DFT results

low-k organosilicate glass (SiCOH) with a 2:3 CH3:Si ratio (Si27C18O45H54 supercell), reaction Si-O + H2O → Si-OH + H-O of one molecule with one Si-O bond, one scissile bond of 1.61 Å selected for a low-lying transition state, with 4 O around the target Si and 2 Si around the leaving O, whose other bond is at 133° to it by r2SCAN+rVV10 (remark: the glass is a bond-switching model) -> zero-point energy correction to the pre-reaction complex energy (relative to the free gas and the empty glass) 0.09 eV, transition-state ΔZPE with respect to the free molecule and the bare glass 0.01 eV, ZPE correction to ΔE_rxn (relative to the separated gas molecule and glass) 0.10 eV
low-density amorphous SiO2, reaction Si-O + H2O → Si-OH + H-O of one molecule with one Si-O bond, for one representative 1.63 Å Si–O bond, attacked Si coordinated by 4 O, leaving O by 2 Si, Si–O–Si angle 127° by r2SCAN+rVV10 (remark: the glass is a bond-switching model) -> zero-point energy correction to the pre-reaction complex energy (relative to the free gas and the empty glass) 0.05 eV, transition-state ΔZPE with respect to the free molecule and the bare glass 0.03 eV
PSG with a 1:8 P:Si atomic ratio (modeled as Si32P4O74), reaction P=O + HF → P(F)-OH of one molecule with one P=O bond, attack on P with 4 O ligands, at one double bond of length 1.46 Å selected for a low TS, its O attached to 1 P by r2SCAN+rVV10 (remark: the glass is a bond-switching model) -> zero-point energy correction to the pre-reaction complex energy (relative to the free gas and the empty glass) 0.08 eV, ZPE correction to ΔE_rxn (relative to the separated gas molecule and glass) 0.13 eV
hydrogenated amorphous silicon carbonitride (SiCN:H) with 39% H (modelled as Si36N22C28H54), reaction Si-H + HBr → Si-Br + H2 of one molecule with one Si-H bond, at one 1.5 Å bond picked for a low transition state, with the attacked Si bonded to 1 H, 1 N and 2 C, and the leaving H to 1 Si by r2SCAN+rVV10 (remark: the glass is a bond-switching model) -> zero-point energy correction to the pre-reaction complex energy (relative to the free gas and the empty glass) 0.03 eV, zero-point vibrational energy correction to ΔE_rxn (from the separated molecule and glass, by-product taken out to the gas phase) -0.09 eV
amorphous silicon oxycarbide with 9% C and no H (modelled as Si42C10O64), reaction Si-O + H2O → Si-OH + H-O of one molecule with one Si-O bond, at one 1.68 Å bond picked for a low transition state and for a low product, with the attacked Si bonded to 3 O and 1 C, and the leaving O to 2 Si at an angle of 125° to the bond by r2SCAN+rVV10 (remark: the glass is a bond-switching model) -> zero-point energy correction to the pre-reaction complex energy (relative to the free gas and the empty glass) 0.06 eV, transition-state ΔZPE with respect to the free molecule and the bare glass 0.02 eV, ZPE correction to ΔE_rxn (relative to the separated gas molecule and glass) 0.12 eV
amorphous Si36F8O68 representing fluorosilicate glass (SiOF) with 7 at.% F, reaction Si-F + NH3 → Si-NH2 + HF of one molecule with one Si-F bond, at one 1.58 Å Si–F bond selected for a low product energy, attacked Si coordinated by 1 F and 3 O, leaving F by 1 Si by r2SCAN+rVV10 (remark: the glass is a bond-switching model) -> zero-point energy correction to the pre-reaction complex energy (relative to the free gas and the empty glass) 0.15 eV, transition-state ΔZPE with respect to the free molecule and the bare glass 0.06 eV, zero-point vibrational energy correction to ΔE_rxn (from the separated molecule and glass, by-product taken out to the gas phase) -0.04 eV
amorphous phase of MgSiO3, reaction Mg-O + HF → Mg-F + H-O of one molecule with one Mg-O bond, at one 3.05 Å bond picked as typical, with the attacked Mg bonded to 5 O, and the leaving O to 2 Si at angles of 77° and 149° to the bond by r2SCAN+rVV10 (remark: a learned potential made the glass; other bonds change too; counted from a lower form of the glass) -> zero-point energy correction to the pre-reaction complex energy (relative to the free gas and the empty glass) 0.07 eV
hydrogenated amorphous silicon nitride (SiN:H) with 20% H (modelled as Si44N62H26), reaction Si-N + NH3 → Si-NH2 + H-N of one molecule with one Si-N bond, at one 1.71 Å bond picked as typical, with the attacked Si bonded to 4 N, and the leaving N to 3 Si at angles of 111° and 131° to the bond by r2SCAN+rVV10 (remark: the glass is a bond-switching model) -> zero-point energy correction to the pre-reaction complex energy (relative to the free gas and the empty glass) 0.15 eV
a-Si:H with C_H = 10 at.% (simulation cell: H12Si108), reaction Si-Si + HF → Si-F + H-Si of one molecule with one Si-Si bond, one typical bond, r = 2.37 Å, CN = 4 for the attacked Si and 4 for the leaving Si, all neighbors Si, leaving-atom angles to the bond 90°/96°/116° by r2SCAN+rVV10 (remark: a learned potential made the glass; some cells of the glass have a lower form) -> zero-point energy correction to the pre-reaction complex energy (relative to the free gas and the empty glass) 0.02 eV, ZPE correction to ΔE_rxn (relative to the separated gas molecule and glass) 0.02 eV
amorphous SiO2 with one OH group to six Si (modelled as Si36O75H6), reaction Si-OH + HF → Si-F + H2O of one molecule with one Si-OH bond, at one 1.61 Å bond picked as typical, with the attacked Si bonded to 4 O, and the leaving O to 1 H and 1 Si at an angle of 119° to the bond by r2SCAN+rVV10 (remark: the glass is a bond-switching model) -> zero-point energy correction to the pre-reaction complex energy (relative to the free gas and the empty glass) 0.08 eV, zero-point vibrational energy correction to ΔE_rxn (from the separated molecule and glass, by-product taken out to the gas phase) 0.01 eV
Si52N56H16 supercell representing Si-rich amorphous SiN:H with 13 at% H, reaction Si-Si + HF → Si-F + H-Si of one molecule with one Si-Si bond, at one 2.44 Å bond picked for a low product, with the attacked Si bonded to 3 N and 1 Si, and the leaving Si to 3 N and 1 Si at angles of 90°, 114° and 119° to the bond by r2SCAN+rVV10 (remark: the glass is a bond-switching model) -> zero-point energy correction to the pre-reaction complex energy (relative to the free gas and the empty glass) 0.03 eV, ZPE correction to ΔE_rxn (relative to the separated gas molecule and glass) 0.07 eV
organosilicate glass (SiCOH) with CH2 as a quarter of its bridges (modelled as Si32C16O48H32), reaction Si-C + H2O → Si-OH + H-C of one molecule with one Si-C bond, at one 1.86 Å bond picked as typical, with the attacked Si bonded to 2 O and 2 C, and the leaving C to 2 H and 2 Si at angles of 108°, 110° and 118° to the bond by r2SCAN+rVV10 (remark: the glass is a bond-switching model) -> zero-point energy correction to the pre-reaction complex energy (relative to the free gas and the empty glass) 0.08 eV, transition-state ΔZPE with respect to the free molecule and the bare glass -0.04 eV, ZPE correction to ΔE_rxn (relative to the separated gas molecule and glass) 0.11 eV
Si30C10O55H30 model of organosilicate glass (SiCOH) with a methyl-to-silicon ratio of 1:3, reaction Si-O + H2 → Si-H + H-O of one molecule with one Si-O bond, one scissile bond of 1.63 Å selected for a low-lying transition state, with 4 O around the target Si and 2 Si around the leaving O, whose other bond is at 126° to it by r2SCAN+rVV10 (remark: the glass is a bond-switching model) -> zero-point energy correction to the pre-reaction complex energy (relative to the free gas and the empty glass) 0.03 eV, transition-state ΔZPE with respect to the free molecule and the bare glass 0.10 eV, ZPE correction to ΔE_rxn (relative to the separated gas molecule and glass) 0.25 eV